Calculated properties

[rVV10] C5H8NO3PTe (#14) (remark: doubtful): directional harmonic mean hole mass ⟨1/m_h*⟩⁻¹ = 4.410 m0